Computed values

We ran DFT (r2SCAN) on a Ga atom (bonded to 4 O; 2.89 Å from the defect) at an O vacancy (charge 0; the missing O was bonded to 2 Ga and 1 Zn; nearest metals In at 2.1 Å, Zn at 2.1 Å, Ga at 2.2 Å, Ga at 2.9 Å and In at 3.2 Å) in non-crystalline InGaZnO₄ (remark: not checked against measurements; a learned potential made the glass; with the core hole its sign may differ) and found that its initial-state chemical shift of the Ga 1s binding energy from its mean in the defect-free film is 0.29 eV and its defect-induced initial-state shift in the Ga 1s binding energy of the same atom is 0.32 eV. We ran DFT (r2SCAN) on a Ga atom (bonded to 4 O; to 5 O without the defect; 2.23 Å from the defect) at an O vacancy (charge 0; the missing O was bonded to 3 Ga; nearest metals Ga at 1.5 Å, Ga at 1.7 Å, Ga at 2.2 Å, Ga at 3.3 Å and Ga at 3.5 Å) in non-crystalline Ga₂O₃ (remark: not checked against measurements; a learned potential made the glass; with the core hole its sign may differ) and found that its initial-state chemical shift of the Ga 1s binding energy from its mean in the defect-free film is 0.65 eV and its defect-induced initial-state shift in the Ga 1s binding energy of the same atom is 0.39 eV.